DFT results

Within r²SCAN+U, KSrFeCmO₆ (F-43m) is found to have a real part of the dielectric function at 633 nm of -1.4 and an imaginary part of the dielectric constant at a wavelength of 633 nm of 7.3.